Simulation summary

ZrTa3C4 in I4/mmm, #139, Ne as a dilute alloying solute / r2SCAN / E_sol(Ne_C) 5.09 eV / E_sol(Ne_C) at the solubility limit 5.09 eV / relaxation volume of Ne on the C site 9.7 Å³